Computed values

Within PET-OMAD-S (machine-learned potential), W3Mo2 (space group I4/mmm) is found to have a formation energy from the elements of 0.00 eV/atom. Within DFT (PBEsol), TiCoNi2Al2 (space group Amm2, no. 38) (at 8 GPa) is found to have a volume per atom of 11.7 A^3/atom. ZrNbN2 (space group P3m1, no. 156) was studied in PET-MAD-S 1.6 (machine-learned potential), where its volume per atom equals 11.5 A^3/atom. Sn3P4 (space group P63/m, no. 176) was studied in PET-OMat-S (machine-learned potential) (remark: without LO-TO splitting), where its highest Γ-point phonon frequency equals 355 cm⁻¹.